crystal  symmetry  case  functional  remark  result
orthorhombic Au3SnBi2  Fmmm  -  r2SCAN-L  -  D(E) averaged from about 0.4 eV below to about 0.4 eV above EF 0.463 states/eV per atom
monoclinic GeIBr2  C2/m  pressure: 8 GPa  optB88-vdW  -  lowest optical phonon frequency at Γ (imaginary shown as negative) 44.45 cm-1
orthorhombic LaSeCl  Pmmn  -  r2SCAN+D3(BJ)  -  hole effective mass (harmonic mean over directions) 0.701 m_0
Hf2TaNbS4Se4  C2/m  -  r2SCAN+D3(BJ)  without LO-TO splitting  maximum zone-center phonon frequency (no LO-TO splitting) 338 cm-1
CsAuS2  P4/mbm  on the lattice of RbAuS2  HSEsol  -  theoretical Eg 1.84 eV
triclinic MgZn3Si4As8  P1  -  HSE06  doubtful: it includes the strain energy of another functional's geometry  ΔH_mix relative to MgSiAs2 (Pna21) and ZnSiAs2 (Pna21) 5.881 meV/atom
Y2CuAl3  Cm  -  vdW-DF3-opt2  -  ΔHf -0.50 eV atom⁻¹
Rh3Pt6ZnCd2  C2/m  -  PBEsol  -  longitudinal sound speed in the polycrystalline material 4.655 km/s; transverse elastic wave velocity in the polycrystal 2.355 km/s; ΘD (elastic) 319.3 K